Simulation summary

1. the reaction Ru(CH3)Cl(CO)3* + H* → RuCl(CO)3* + CH4* on Ru(0001): optB88-vdW//rev-vdW-DF2 (remark: this method puts whole depositions too far uphill) reaction energy at infinite separation of the adsorbed species -0.39 eV
2. CH$_3$CH(ads) → CH$_3$C(ads) + H(ads) on the Mo(111) surface: optB88-vdW//rev-vdW-DF2 (remark: not checked against measurements) reaction energy at infinite separation of the adsorbed species -0.52 eV